Calculated properties

α-cristobalite SiO2(101) with 4.9 Si-CH3 per nm², etch step (*O)3Si(CH3) + HF(g) + NH3(g) → (*O)2SiF(CH3) + *OH + NH3(g) (HF breaking the Si-O back bond, with NH3 as the proton's relay), 1.63 nm² cell | r²SCAN+rVV10 (remark: the saddle may be that of another motion) | zero-point vibrational energy (ZPVE) correction to the barrier height from the adsorbed state: 0.09 eV | ZPE correction to ETS (referenced to the separated reactants): 0.25 eV
clean β-Si3N4(0001) slab, C atom (bonded to 3 H and C; 2.3 Å above the adsorbate-free surface's top heavy atom) of intact adsorbed SiH2(NHtBu)2, coverage = 0.67/nm2 | r²SCAN ΔSCF on r²SCAN+rVV10 geometries (remark: not checked against measurements; the surface is metastable, as it has a lower form; partly dissociated, with a bond stretched by over 18%; at best metastable, as a reacted form is lower) | core-level C 1s binding-energy shift (relative to C bonded to 3 H and C in gaseous SiH2(NHtBu)2): -0.52 eV | initial-state part of the C 1s shift (relative to C bonded to 3 H and C in gaseous SiH2(NHtBu)2): 0.53 eV | final-state (screening) part of the C 1s shift (relative to C bonded to 3 H and C in gaseous SiH2(NHtBu)2): -1.05 eV
amorphous ternary oxide containing indium and gallium in a mole ratio of 1 to 5, O atom (neighbours Ga at 1.81 Å (which has 4 O), Ga at 2.03 Å (6 O), In at 2.20 Å (5 O)), defect-free quenched configuration #1, spectral broadening 1 eV, measured ZnO peak used as the energy calibration standard | LAK with a full core hole on r²SCAN geometries (remark: not checked against measurements; a learned potential made the glass) | oxygen K-edge photoabsorption cross section at peak 1 of 4: 1.19 Mb | σ_peak (O K-edge, 2nd of 4 peaks): 0.76 Mb | O K-edge XANES peak cross-section (peak 3 of 4): 0.59 Mb | O K-edge NEXAFS peak height (absolute cross section, 4th of 4 peaks): 0.30 Mb
homogeneous gas reaction MoO2Br2 + HBr → MoO(OH)Br3 (addition route) | CCSD(T)//ωB97X-D3(BJ) (remark: not checked against measurements) | molar reaction enthalpy ΔrH at T = 298 K: 17.9 kJ/mol